Calculated properties

Calculations on scheelite-type BaWO4 (I41/a) (+1% biaxial strain in the (100) plane) with GGA-PBEsol yield an E_strain of 0.484 meV/atom and an average in-plane normal stress (+ tensile, − compressive) of 0.728 GPa.

With GGA-PBEsol, we obtain for monoclinic calcium magnesium molybdenum oxide (Ca3MgMo4O16) (C2) (+4.5% shear strain between [001] and [010]) an E_strain of -0.459 meV/atom and a shear component of the stress tensor of -0.035 GPa.

Calculations on TaCo (Pm-3m) (-1% biaxial strain in the (001) plane) with PET-OMat-S (machine-learned potential) (remark: not the ground state) yield an E_strain of 1.196 meV/atom and an average in-plane normal stress (+ tensile, − compressive) of -1.387 GPa.

Calculations on rhombohedral In4Al2P3Sb2As (R3) (-0.75% biaxial strain in the (10-10) plane) with vdW-DF2 yield an E_strain of 0.887 meV/atom and an average in-plane normal stress (+ tensile, − compressive) of -0.629 GPa.